Calculated properties

crystal & symmetry & system & functional & remark & result \\
\hline
hydroxylated anatase TiO$_{2}$(001) surface (4.7 terminal OH/nm²) & - & surface Ti atom (bonded to 5 O, and to F of the adsorbate; 1.7 Å below the adsorbate-free surface's top heavy atom; one of 2 alike) beside intact adsorbed SiF4, coverage 0.78 per nm² & r2SCAN+rVV10 & the real surface's full reconstruction is left out & minimum bond distance r$_{min}$(Ti–O) 1.77 Å; longest Ti–O bond 2.06 Å; d(Ti–F_ads) 2.11 Å \\
O vacancy in amorphous In2O3 (in cells of 150 atoms) & - & Fermi level at the conduction band minimum, against ½O2 & HSE06 hybrid DFT & a learned potential made the glass; not checked against measurements; some of its traps are shallow in r2SCAN, and may ionise in a larger cell & σ(E$_{f}$) over sites, q = 0 0.45 eV \\
regular silicon–oxygen bond near the interface of SiO$_{2}$ on the polar faces of 4H-SiC & - & 1.7 Å into the amorphous SiO2 from interface 1, the Si face, (0001), of 4H-SiC against SiO2, total charge 0, reaction: among the atoms of Si-O + HF, a step that breaks F-H and forms Si-F and O-H & HISS & one path at one site in one model; not checked against measurements & reaction energy 1.01 eV \\
Si2N2O & Cmc21 & Mn on Si's site, net spin 2 μB at charge +1 and 3 μB at charge 0 & HSE06 hybrid DFT & such values missed their lab check & free-to-bound emission linewidth at 0 K (electron capture in charge state +1) 0.60 eV \\